Computed values

At the ωB97M-V/C-PCM//B3LYP-D4 level, the aqueous oxidation of the Si-Si bond of SiH(OH)2-SiH3 (a cluster model of silicon) by peracetic acid with HF (3 further explicit waters, etchant at 1 mol/L, its parts already together, multistep oxidation) (remark: this method missed its lab check) shows an effective activation Gibbs energy at 25 °C (maximum rise above the lowest preceding minimum, reactants included) of 68.8 kJ/mol and a log10 of the pseudo-first-order Eyring rate constant per bond in s⁻¹ at 25 °C and 1 mol/L preassociated etchant of 0.7.